amorphous 4:2:3 indium-gallium-zinc oxide, In atom (bonded to 5 O; 3.12 Å from the defect) at interstitial H (charge +1; as a hydroxyl; nearest metals Zn at 2.3 Å, In at 2.4 Å, Ga at 2.5 Å, Zn at 2.7 Å and In at 3.0 Å); r²SCAN (remark: such values missed their lab check, which had only other elements; a learned potential made the glass; includes a lasting rearrangement of the glass); quadrupole coupling C_Q of ¹¹⁵In 132 MHz; field-gradient asymmetry η 0.63
In2O3 with an amorphous structure, In atom (bonded to 6 O; 2.74 Å from the defect) at interstitial H (charge -1; as a hydroxyl; nearest metals In at 2.3 Å, In at 2.6 Å, In at 2.7 Å, In at 2.8 Å and In at 3.0 Å); r²SCAN (remark: such values missed their lab check, which had only other elements; a learned potential made the glass; it may ionize in a larger cell; metals trap two of the electrons, and in HSE06 such forms are almost never as stable as charge +1; includes a lasting rearrangement of the glass); quadrupole coupling C_Q of ¹¹⁵In 324 MHz; field-gradient asymmetry η 0.32
amorphous 3:1:2 indium-gallium-zinc oxide, In atom (bonded to 6 O at 2.09 to 2.38 Å), undefected host, quenched structure no. 6; LAK on r2SCAN geometries (remark: such values missed their lab check, which had only other elements; a learned potential made the glass); quadrupole coupling C_Q of ¹¹⁵In -273 MHz
a-InGaZnO4 at a low density of 5.24 g/cm³, In atom (bonded to 5 O at 2.06 to 2.23 Å), undefected host, quenched structure no. 1; r²SCAN (remark: such values missed their lab check, which had only other elements; a learned potential made the glass); quadrupole coupling C_Q of ¹¹⁵In 200 MHz; field-gradient asymmetry η 0.46
amorphous In-Ga-Zn oxide (In:Ga:Zn = 2:2:1), In atom (bonded to 5 O at 2.11 to 2.30 Å), defect-free, quenched sample 8; HSE06 on r2SCAN geometries (remark: such values missed their lab check, which had only other elements; a learned potential made the glass); quadrupole coupling C_Q of ¹¹⁵In 279 MHz
amorphous In-Ga-Zn oxide (In:Ga:Zn = 3:1:1), In atom (bonded to 5 O at 2.07 to 2.20 Å), defect-free, quenched sample 2; r2SCAN with semicore states (remark: such values missed their lab check, which had only other elements; a learned potential made the glass); quadrupole coupling C_Q of ¹¹⁵In 296 MHz
amorphous In-Ga mixed oxide with a molar In-to-Ga ratio of 1:1, In atom (bonded to 5 O; 3.63 Å from the defect) at an O vacancy holding two H (charge 0; as two H on metals; the missing O was bonded to 1 In and 2 Ga; nearest metals Ga at 1.9 Å, Ga at 2.0 Å, In at 2.2 Å, In at 3.5 Å and Ga at 3.7 Å); HSE06 on r2SCAN geometries (remark: such values missed their lab check, which had only other elements; a learned potential made the glass); quadrupole coupling C_Q of ¹¹⁵In -193 MHz
amorphous 2:1:2 indium-gallium-zinc oxide, In atom (bonded to 6 O; 3.41 Å from the defect) at interstitial H (charge +1; as a hydroxyl; nearest metals In at 2.6 Å, In at 2.7 Å, Zn at 2.7 Å, Zn at 2.8 Å and Zn at 3.0 Å); LAK on r2SCAN geometries (remark: such values missed their lab check, which had only other elements; a learned potential made the glass); quadrupole coupling C_Q of ¹¹⁵In 157 MHz
amorphous In-Zn oxide (In:Zn = 2:1), In atom (bonded to 6 O; 3.20 Å from the defect) at an O vacancy (charge +2; the missing O was bonded to 3 In; nearest metals In at 2.2 Å, In at 2.4 Å, In at 2.6 Å, In at 3.2 Å and Zn at 3.3 Å); HSE06 on r2SCAN geometries (remark: such values missed their lab check, which had only other elements; a learned potential made the glass); quadrupole coupling C_Q of ¹¹⁵In -147 MHz
amorphous In-Zn mixed oxide with a molar In-to-Zn ratio of 1:1, In atom (bonded to 6 O at 2.11 to 2.47 Å), undefected host, quenched structure no. 3; HSE06 on r2SCAN geometries (remark: such values missed their lab check, which had only other elements; a learned potential made the glass); quadrupole coupling C_Q of ¹¹⁵In 110 MHz
amorphous In-Ga oxide (In:Ga = 3:1), In atom (bonded to 4 O and 1 H; to 5 O without the defect; 1.86 Å from the defect) at an O vacancy holding one H (charge +1; as H on metal; the missing O was bonded to 1 In and 2 Ga; nearest metals Ga at 2.1 Å, In at 2.3 Å, Ga at 2.7 Å, Ga at 3.3 Å and In at 3.5 Å); r²SCAN (remark: such values missed their lab check, which had only other elements; a learned potential made the glass); quadrupole coupling C_Q of ¹¹⁵In -242 MHz; field-gradient asymmetry η 0.34
amorphous In-Zn mixed oxide with a molar In-to-Zn ratio of 1:5, In atom (bonded to 5 O at 2.10 to 2.35 Å), undefected host, quenched structure no. 1; HSE06 on r2SCAN geometries (remark: such values missed their lab check, which had only other elements; a learned potential made the glass; the sign means little, as η is near 1); quadrupole coupling C_Q of ¹¹⁵In 109 MHz
amorphous In-Zn mixed oxide with a molar In-to-Zn ratio of 1:2, In atom (bonded to 6 O; 3.35 Å from the defect) at interstitial H (charge +1; as a hydroxyl; nearest metals Zn at 2.5 Å, Zn at 2.6 Å, In at 2.6 Å, In at 2.6 Å and Zn at 2.8 Å); LAK on r2SCAN geometries (remark: such values missed their lab check, which had only other elements; a learned potential made the glass); quadrupole coupling C_Q of ¹¹⁵In 285 MHz
amorphous In-Ga-Zn oxide (In:Ga:Zn = 2:3:1), In atom (bonded to 5 O at 2.08 to 2.20 Å), defect-free, quenched sample 1; LAK on r2SCAN geometries (remark: such values missed their lab check, which had only other elements; a learned potential made the glass); quadrupole coupling C_Q of ¹¹⁵In 154 MHz
amorphous In-Zn mixed oxide with a molar In-to-Zn ratio of 5:1, In atom (bonded to 6 O; 3.76 Å from the defect) at interstitial H (charge -1; as a hydroxyl; nearest metals Zn at 2.1 Å, In at 2.5 Å, In at 2.5 Å, In at 2.6 Å and In at 3.2 Å); LAK on r2SCAN geometries (remark: such values missed their lab check, which had only other elements; a learned potential made the glass; it may ionize in a larger cell; metals trap two of the electrons, and in HSE06 such forms are almost never as stable as charge +1); quadrupole coupling C_Q of ¹¹⁵In -188 MHz
amorphous 5:1:3 indium-gallium-zinc oxide, In atom (bonded to 5 O at 2.05 to 2.33 Å), undefected host, quenched structure no. 3; LAK on r2SCAN geometries (remark: such values missed their lab check, which had only other elements; a learned potential made the glass); quadrupole coupling C_Q of ¹¹⁵In -304 MHz